* Li$_{3}$InN$_{2}$ in Ia$\bar{3}$: r2SCAN meta-GGA ρ$_{calc}$ 4.23 g/cc, E$_{hull}$ (compound itself excluded from the hull) -63 meV atom⁻¹, cohesive energy (E$_{coh}$) 3.23 eV/atom
* RbLa4InTe4 in C2/m: r²SCAN+rVV10 shear elastic modulus 20 GPa, E-modulus 52 GPa
* CaCdBe(SO$_{4}$)F$_{4}$ in I$\bar{4}$m2, gap: HSE06, wavelength: 589, thickness: 500: r2SCAN meta-GGA calculated Kane parameter E$_{p}$ for the transition across the lowest direct bandgap 0.00 eV
* Zr$_{5}$Pd$_{6}$Sn$_{9}$ in Pnna: r2SCAN meta-GGA net magnetic moment μ 0.00 μ_B/atom
* Hf2Pt2SnGe in R3m: HSE06 hybrid DFT calculated E$_{g}$ (direct) 1.99 eV, calculated E$_{g}$^SOC 1.22 eV
* ordered Ta$_{4}$Se$_{0.5}$S$_{0.5}$ in P2$_{1}$/m: r2SCAN meta-GGA shear elastic modulus 47 GPa, E-modulus 125 GPa
* ordered TiGe$_{0.25}$Si$_{0.75}$ in P2$_{1}$/m: r2SCAN meta-GGA γ (most stable face and termination) 1.21 J/m², Φ (lowest-energy face, lowest-energy termination) 4.37 eV, top-view Si coverage of the most stable facet 0.00 %
* ThMo$_{6}$Te$_{8}$ in R$\bar{3}$, neutral missing tellurium atom (v$_{\mathrm{Te}}$), Te-rich: r2SCAN meta-GGA energy of formation 2.24 eV
* LiAsTeO$_{6}$ in P$\bar{3}$1c, (0001) surface plane: r2SCAN meta-GGA (remark: may be polar) specific surface energy 0.99 J/m²
* CuBSeS in Cc: r²SCANh heat of formation -0.35 eV/atom
* Sc$_{6}$Pd$_{16}$Si$_{7}$ in Fm$\bar{3}$m: r2SCAN meta-GGA ρ$_{calc}$ 8.00 g/cc, E$_{hull}$ (compound itself excluded from the hull) 17 meV atom⁻¹, cohesive energy (E$_{coh}$) 5.12 eV/atom, Fermi-level density of states 0.55 per eV per atom
* Co$_{2}$Zn in P4$_{3}$2$_{1}$2: r2SCAN meta-GGA net magnetic moment μ 1.18 μ_B/atom
* VIO$_{5}$ in P2$_{1}$: HSE06 hybrid DFT calculated bandgap energy 3.71 eV
* BaCe$_{2}$Ir$_{5}$ in R$\bar{3}$m: r2SCAN meta-GGA (remark: the magnetic order is undecided) net magnetic moment μ 0.09 μ_B/atom
* InSn$_{3}$ in I$\bar{4}$2d: HSE06+D3 cell volume per atom 25.8 Å³ per atom
* CuVMo3S8 in R3m: r2SCAN meta-GGA cell volume per atom 17.6 Å³ per atom
* SrTh$_{5}$Sb$_{3}$ in Pm: r²SCAN+rVV10 ρ$_{calc}$ 9.43 g/cc, E$_{hull}$ (compound itself excluded from the hull) 186 meV atom⁻¹, cohesive energy (E$_{coh}$) 5.30 eV/atom, Fermi-level density of states 0.75 per eV per atom
* ordered MgTe$_{0.5}$Se$_{0.25}$S$_{0.25}$ in I$\bar{4}$2m: r²SCAN+rVV10 bulk modulus B$_{0}$ 46 GPa
* VB2 in C2/m: r2SCAN meta-GGA heat of formation -0.70 eV/atom; vs observed: VB2 (P6/mmm): formation enthalpy = -203.67 kJ/mol (298 K)
* SrAg$_{2}$V$_{4}$O$_{12}$ in P4/nbm: r2SCAN meta-GGA bulk modulus B$_{0}$ 60 GPa
* CuZn2InS4 in I-4: r2SCAN meta-GGA cell volume per atom 20.4 Å³ per atom
* Sn$_{3}$Ta$_{7}$O$_{20}$ in C2/c: r2SCAN meta-GGA bulk modulus B$_{0}$ 132 GPa
* InAlS2 in C2/c: r2SCAN meta-GGA ρ$_{calc}$ 3.36 g/cc, E$_{hull}$ (compound itself excluded from the hull) 67 meV atom⁻¹, cohesive energy (E$_{coh}$) 3.92 eV/atom
* Hf$_{6}$W$_{3}$Mo$_{2}$Re$_{6}$Zn in C2: r2SCAN meta-GGA average vacancy-set energy 3.21 eV